Computed values

Formula  Symmetry  Method  Volume [Å³/atom]
Si2TiW  Imm2  MACE-MPA-0 (machine-learned potential)  14.5